Compound  Case  Method  avg. d(Ta–O_phosphoryl) [Å]  Mean Ta–O(hydroxo) distance [Å]  Average Ta–O distance to the coordinated water molecules [Å]  Number of hydrogen bonds donated to outer-sphere water molecules  Number of HOH···solute hydrogen bonds from the outer waters
[Ta(H<sub>2</sub>PO<sub>4</sub>)<sub>2</sub>(OH)<sub>3</sub>(H<sub>2</sub>O)](aq)  octahedral, singlet, ligand bound by 2 phosphoryl O, protonated at phosphoryl O ×4; ligand, in any protonation state: phosphate  B3LYP-D4/C-PCM with 12 explicit outer waters  2.057  1.912  2.260  6  7